Simulation summary

* BZO (#140), Sr-for-Zr substitution, 1 in 8: PBEsol calculated max. energy gap near E$_F$ 3.189 eV, calculated energy gap between occupied and unoccupied states 0.000 eV; vs experiment: undoped BaZrO3 (cubic perovskite, Pm-3m): band gap = 5.3 eV
* ZrSnS2Se2 (C2/m): MACE-MPA-0 (machine-learned potential) (remark: doubtful: it includes the strain energy of another functional's geometry) heat of formation -0.87 eV/atom
* CrIr$_2$Pd(11-20) surface (#166), 4.0 Å film: r²SCAN workfunction 4.46 eV
* SrMgAg$_5$, (100) slab, about 7 Å thick, with Au for the outermost Ag: PBEsol calculated electronic band gap 0.00 eV
* Fe$_3$Co (#65), neutral vacant Co site, 32-atom cell: r2SCAN+rVV10 near-Fermi-level density of states (DOS, window half-width ≈ 0.4 eV) 0.509 states/eV per atom, spin polarisation of the electronic states near the Fermi level -49.11 %, total spin magnetic moment of the cell 77.12 μ_B, maximum local spin moment 2.978 μ_B
* La$_2$Ni$_3$Ga$_2$ (#11), neutral vacant La site (12-fold site), 28-atom cell, from the pure elements: optPBE-vdW (remark: doubtful: it includes the strain energy of another functional's geometry) E$_{form}$ 2.45 eV
* Ga$_5$P$_4$Sb(010) surface (#8), 5.9 Å film: PBEsol EA 5.00 eV
* BiSb$_2$GaTe$_6$ (#8): HSE06+D3 mean atomic volume 32.7 Å³ per atom
* Zr$_4$SiC$_2$ (#11), neutral native C interstitial, 28-atom cell, from the pure elements: SOGGA (remark: doubtful: it includes the strain energy of another functional's geometry) E$_{form}$ 0.29 eV
* In$_5$Ga$_2$P$_5$As$_2$ (#8), Zn-for-Ga substitution (next to 4 P), 1 in 6: PBEsol (remark: doubtful) substitution energy E$_{sub}$ 0.71 eV
* AgPSe(100) surface (#62), 18.4 Å film: r2SCAN+SOC workfunction 4.57 eV
* CsCaBr3 (Cmcm): BLYP calculated electronic band gap 4.27 eV
* MgAu$_6$Ge (#123), As-for-Ge substitution, 1 in 4: r²SCAN substitution energy E$_{sub}$ 0.02 eV
* Pt$_2$Se$_3$Te (#12), 2D sheet, 3 layers: HSE06 (remark: doubtful: this k-mesh is coarse for a metal) EA 4.56 eV
* Cs$_2$CaSe$_2$ (#72): HSE06 calculated minimum direct band gap 3.424 eV
* rock-salt HgTe (Fm-3m): WC near-Fermi-level density of states (DOS, window half-width ≈ 0.4 eV) 0.552 states/eV per atom
* TaWGe2Si2 (P4/mmm), (110) surface, 6.9 Å film: HSE06 workfunction 4.31 eV
* HgGeSe(010) surface (#11), 5.9 Å film: HSE06 ionization energy 4.91 eV
* WFeIr2 (P4/mmm), neutral W vacancy, 32-atom cell, from the pure elements: OFR2 (remark: doubtful: it includes the strain energy of another functional's geometry) E$_{form}$ 1.96 eV
* Ta$_3$Nb$_5$As$_3$P$_5$ (#1), S-for-P substitution (next to 6 Nb), 1 in 10: PET-OMat-S (machine-learned potential) substitution energy E$_{sub}$ -0.12 eV
* Nb$_2$WSiGe$_5$ (#5): r²SCAN bulk modulus B 170 GPa
* Na$_4$CdAs$_2$ (#166): PET-MAD-S 1.6 (machine-learned potential) mean atomic volume 28.1 Å³ per atom
* VNi$_3$, (10-10) slab, about 8 Å thick: PBEsol a 4.099 Å, lattice parameter b 4.927 Å, avg. NN distance r$_{NN}$ 2.391 Å, z$_{max}$ − z$_{min}$ of the atomic positions 6.838 Å
* HfPdCuGa(110) surface (#216), 6.6 Å film: HSE06 workfunction 4.26 eV